Within GFN1-xTB (tight binding), Al4P3As (Amm2) is found to have a volume of 21.4 Å³/atom.
Within PET-OMat-S (machine-learned potential), NaLiNi2O4 (C2/m) is found to have a bulk modulus B0 of 105 GPa.
Within GGA-PBE, hexagonal tantalum disilicide (-3% strain applied along the [1-100] axis) is found to have an electronic density of states near the Fermi level (within about 0.2 eV) of 0.365 states/eV per atom.
LiFeS2O8 (C2/m) (under biaxial strain of +0.75% in the (100) plane) was studied in GGA-PBEsol (remark: doubtful), where its calculated energy band gap equals 0.71 eV.